According to r²SCAN on HSE06 geometries, Si on the Al site complexed with an Al-site vacancy in α-aluminum(III) oxide (R-3c, #167) (charge 0, spin 1, about C1 symmetry, nucleus: Al with 6 O at 1.80 to 2.07 Å, 1.94 Å from the atom with the most spin, mean of 2 alike) (remark: the isotropic part lacks core polarization) has an isotropic component of the aluminum-27 hyperfine interaction of -7.46 MHz and a ²⁷Al dipolar hyperfine coupling b (A<sub>∥</sub> = a<sub>iso</sub> + 2b) of 0.56 MHz.